First-principles data

compound  case  theory  remark  minimum E_seg with respect to an equivalent bulk TiSi₂ site (negative if bound) [eV]
S substituting for Si at the (113) twin boundary in C54 TiSi2  1.4 solute atoms per nm², with a the shortest axis and c the longest  RPBE  not checked against measurements  -0.32